| Compound | Symmetry | Case | Theory | Cell volume per atom [Å³ per atom] |
|---|---|---|---|---|
| tetragonal Na3H2At | I4/mmm | +1% (001) biaxial strain | r2SCAN+rVV10 | 20.9 |
| tetragonal MgScZr | P4/nmm | - | HISS | 23.8 |
| Be5Se2Te3 | I-4m2 | - | DFT-PBEsol | 20.0 |
| monoclinic Ga3In2As4Sb | Cm | - | DFT-PBEsol | 25.9 |